First-principles data

PbAgNd in P63mc, No. 186, (10-10) slab, top layer half a layer of Nd, then AgPb by r2SCAN -> outward shift δz of outer Nd atoms with respect to mid-slab -0.47 Å
AuNaO2 in Cmcm, No. 63, (100) slab, top layer AuNaO2, then AuNaO2 by r2SCAN -> outward shift δz of outer Na atoms with respect to mid-slab -0.20 Å, outward shift δz of outer O atoms with respect to mid-slab -0.07 Å, outward shift δz of outer Au atoms with respect to mid-slab -0.05 Å